reaction Ir(MeCp)(cod)* + O* → Ir(cyclo[C(CH2)CHCHCHCH])(cod)* + OH* on Ir(100), cod: 1,5-cyclooctadiene by optB88-vdW//rev-vdW-DF2 (remark: this method puts whole depositions too far uphill; an adsorbate's ring lies on the surface, and has nearly left its metal) => reaction energy E_rxn, non-interacting separate adsorbates -3.32 eV
the reaction HCOOH* → COOH* + H* on Ru(10-15) precovered with 1.2 dmbd per nm², 1.69 nm² cell, dmbd: 2,3-dimethylbutadiene by rev-vdW-DF2 (remark: not checked against measurements; an adsorbed state may be short-lived) => reaction energy E_rxn, non-interacting separate adsorbates -0.61 eV
decomposition of CH₄* to CH₃* + H* on Ni/Si-terminated NiSi(111) preloaded with 5.2 CH₃/nm², in-plane cell area 1.16 nm² by rev-vdW-DF2 (remark: not checked against measurements) => reaction energy E_rxn, non-interacting separate adsorbates 0.94 eV
C₂H₂(ads) → 2 CH(ads) on Rh(100) by rev-vdW-DF2 (remark: not checked against measurements) => reaction energy E_rxn, non-interacting separate adsorbates -0.55 eV
the reaction Al(N(CH3)2)(iPr-amd)* → Al(iPr-amd)* + N(CH3)2* on Al/Cu-terminated θ-CuAl2(101), iPr-amd: N,N'-diisopropylacetamidinate by optB88-vdW//rev-vdW-DF2 (remark: this method puts whole depositions too far uphill) => reaction energy E_rxn, non-interacting separate adsorbates 0.53 eV
elementary step SiH₂I₂* → SiHI₂* + H* on the Si termination of CoSi₂(111) at 6.3 nm⁻² I precoverage, in-plane cell area 1.12 nm² by optB88-vdW//rev-vdW-DF2 (remark: not checked against measurements; the layer rearranges into a lower form than its reference; the layer has a lower arrangement that the search missed) => reaction energy E_rxn, non-interacting separate adsorbates 0.10 eV
bare (001) surface of β-Mo₂N, etch step ClF3(g) → Cl (on 2 Mo) + 3 F (each on 1 Mo) (ClF3 breaking its Cl-F bond), surface area of 1.44 nm² per cell by rev-vdW-DF2//r²SCAN+rVV10 (remark: not checked against measurements; its electronic state is in doubt; r2SCAN+rVV10's magnetism here may be an artefact; the surface is metastable, as it has a lower form) => ΔE from the separated reactants to the product -12.14 eV
bare (10-10) surface of AlN, etch step SF4(g) → 2 F (each on 1 Al) + SF2 (on 1 N), with the surface's Al-N formed, and Al-N parted (SF4 breaking its S-F bond), simulation cell of 0.93 nm² by RPBE//r²SCAN+rVV10 (remark: not checked against measurements; crowded by its periodic images) => reaction energy ΔEr (product relative to isolated reactants) -4.77 eV
amorphous Al₂O₃ surface with 7.2 fluorine atoms per square nanometer, etch step *AlF + *O + HF(g) + HF(g) → *AlF-F + *O-H + HF(g) (HF splitting its H-F bond over AlF and O, with a second HF as the proton's relay), site of one Al bound at the start to F at 1.78 Å plus O at 1.80, 1.88, 1.88 and 1.88 Å, in a 1.11 nm² cell by HSE06-D3(BJ)//r²SCAN+rVV10 (remark: not checked against measurements; one patch of a glass that a learned potential made; one site of one small amorphous model; other bonds change too; the surface is metastable, as it has a lower form) => net energy change from separated reactants to separated products at the best site located -1.28 eV
elementary step SiH₃SiH₂SiH₂(ad) → SiH₂SiH₂(ad) + SiH₃(ad) on HfSi(210) terminated by Si atoms (axis order b < c < a) by rev-vdW-DF2 (remark: not checked against measurements; an adsorbate has partly split) => reaction energy E_rxn, non-interacting separate adsorbates -0.32 eV
the reaction CO2* → CO* + O* on Si-terminated tetragonal MoSi2(112) precovered with 12.1 O per nm², 1.24 nm² cell by rev-vdW-DF2 (remark: not checked against measurements; the surface itself rearranges; the layer rearranges into a higher form than its reference, and a lower one may exist; the layer has a lower arrangement that the search missed; may include a further rebuilding of the surface) => reaction energy E_rxn, non-interacting separate adsorbates -0.39 eV
low-k organosilicate glass (SiCOH) with a 1:1 CH3:Si ratio (Si₂₂C₂₂O₃₃H₆₆ supercell), reaction Si-O + CH3OH → Si-OCH3 + H-O of one molecule with one Si-O bond, a single 1.63 Å bond, picked for its low product energy, between the attacked Si (bound to 4 O) and the leaving O (bound to 2 Si, bond angle 128°) by rev-vdW-DF2 on r²SCAN+rVV10 geometries (remark: the same calculation in r2SCAN+rVV10 missed its lab check on reaction energies; the glass is a bond-switching model) => reaction energy ΔE referenced to the isolated molecule and the bare glass, negative if favorable -0.42 eV
reaction Al(C2H5)(Cp)* → Al(C2H5)* + (Cp)* on Al-terminated D023-ZrAl3(110) by RPBE//rev-vdW-DF2 (remark: this method puts whole depositions too far uphill) => reaction energy E_rxn, non-interacting separate adsorbates -0.47 eV
transfer of the cyclopentadienyl ring from adsorbed CpHf(N(CH₃)₂)3 to the Hf/N-terminated HfN(100) surface to leave adsorbed Hf(N(CH₃)₂)3 by RPBE//rev-vdW-DF2 (remark: this method puts whole depositions too far uphill) => reaction energy E_rxn, non-interacting separate adsorbates -1.46 eV
bare TiN(111), ending in Ti, etch step CCl4(g) → CCl (on 3 Ti) + 3 Cl (each on 3 Ti) (CCl4 breaking its C-Cl bond), 0.93 nm² cell by rev-vdW-DF2//r²SCAN+rVV10 (remark: not checked against measurements; its electronic state is in doubt; r2SCAN+rVV10's magnetism here may be an artefact) => ΔE from the separated reactants to the product -11.72 eV
α-cristobalite SiO2(101) with 4.9 single silanols per nm², reaction O-GaMe2* + MeNH2 → O-GaMe(NHMe)* + CH4 (co-reactant's ligand exchange; following O-H* + GaMe3 → O-GaMe2* + CH4; the grafted Ga is bonded to one O and one OH of the surface), 1.63 nm² cell by RPBE//r²SCAN+rVV10 (remark: not checked against measurements) => energy of reaction ΔEr (reactants and products both separated) -0.41 eV, net energy change from isolated reactants to isolated products at the most favorable site examined -0.58 eV, energy change on going from infinitely separated reactants to surface-bound products, before any desorb -0.43 eV, desorption energy of the gas-phase product 0.02 eV
reaction EtCpH* → (EtCp)* + H* on Al-terminated Ni2Al3(10-11), EtCpH: 1-ethylcyclopentadiene by RPBE//rev-vdW-DF2 (remark: not checked against measurements) => reaction energy E_rxn, non-interacting separate adsorbates -0.26 eV
conversion of adsorbed Ru(CH₃)Cl(CO)₃ and adsorbed hydrogen into adsorbed RuCl(CO)₃ and adsorbed CH₄ on Al/Ru-terminated RuAl(110) by r²SCAN+rVV10//rev-vdW-DF2 (remark: this method puts whole depositions too far uphill; the slab's lower magnetic state isn't used) => reaction energy E_rxn, non-interacting separate adsorbates 0.21 eV
NiAl(110) with 4.3 bromine atoms per square nanometre on the terrace, etch step *NiBr + *Br → NiBr2(g) (the Ni is an adatom, and takes Br from the terrace), surface area of 0.92 nm² per cell by r²SCAN+rVV10 (remark: not checked against measurements; the open-shell product is less sure) => ΔE to the separated products 2.81 eV, product desorption energy from the most stable adsorption geometry found 3.05 eV
clean Y₂O₃(111) slab with the bixbyite structure, ligand transfer O* + CCl4 → O-CCl3* + Cl*, which hands Cl to a top Y atom (originally bonded to 5 O), surface area of 1.94 nm² per cell by rev-vdW-DF2//r²SCAN+rVV10 (remark: not checked against measurements; the ligand ends on another atom) => ΔE from the separated reactants to the product -3.84 eV
MoO₂I* dissociation to MoOI* + O* at the (111) surface of molybdenum by RPBE//rev-vdW-DF2 (remark: this method puts whole depositions too far uphill; a pose with a barely broken bond is lower) => reaction energy E_rxn, non-interacting separate adsorbates 0.15 eV
reaction Al(iPr-amd)(C2H5)* → Al(C2H5)* + iPr-amd* on Al/Cu-terminated η2-CuAl(001) (axes b < c < a), iPr-amd: N,N'-diisopropylacetamidinate by rev-vdW-DF2 (remark: this method puts whole depositions too far uphill) => reaction energy E_rxn, non-interacting separate adsorbates 0.40 eV
Pt–ring bond cleavage in Pt(cyclo[C(CH₂)CHCHCHCH])(CH₃)₃* on Pt(111) to give adsorbed Pt(CH₃)₃ and adsorbed cyclo[C(CH₂)CHCHCHCH] by rev-vdW-DF2 (remark: this method puts whole depositions too far uphill; an adsorbate's ring lies on the surface, and has nearly left its metal) => reaction energy E_rxn, non-interacting separate adsorbates -1.23 eV
reaction Mo(CH3NCH2)(N(CH3)2)* → Mo(N(CH3)2)* + CH3NCH2* on Si-terminated Mo5Si3(110) by r²SCAN+rVV10//rev-vdW-DF2 (remark: this method puts whole depositions too far uphill) => reaction energy E_rxn, non-interacting separate adsorbates -0.32 eV